| Compound | Case | Method | Remark | d_min(W–W) [Å] | max. W-W bond distance [Å] | Bond length between surface W and adsorbate Cl [Å] |
|---|---|---|---|---|---|---|
| bare W(110) slab | surface W atom (bonded to 10 W, and to Cl of the adsorbate; level with the adsorbate-free surface's top heavy atom; one of 2 alike) beside reacted AlMe2Cl (split into C2H6Al (on W) and Cl (on W)), adsorption density 0.88 nm⁻² | r²SCAN+rVV10 | other products may be lower | 2.68 | 3.19 | 2.56 |